hexagonal lanthanum oxide, N_O–F_O center, q = -2, O sites with O–La = 2.73 Å (×6) and O–La = 2.37–2.45 Å (×4), respectively by r2SCAN meta-GGA (remark: such values missed their lab check, which had only other elements) => La 3d binding energy shift relative to defect-free bulk in the initial-state approximation (single atom 3.9 Å from the defect centre) -0.15 eV, La 3d binding energy shift relative to defect-free bulk in the initial-state approximation (single atom 4.0 Å from the defect centre) -0.11 eV, La 3d binding energy shift relative to defect-free bulk in the initial-state approximation (single atom 4.7 Å from the defect centre) -0.35 eV, La 3d binding energy shift relative to defect-free bulk in the initial-state approximation (single atom 5.3 Å from the defect centre) -0.31 eV, La 3d binding energy shift relative to defect-free bulk in the initial-state approximation (single atom 5.5 Å from the defect centre) -0.31 eV, La 3d binding energy shift relative to defect-free bulk in the initial-state approximation (single atom 6.2 Å from the defect centre) -0.41 eV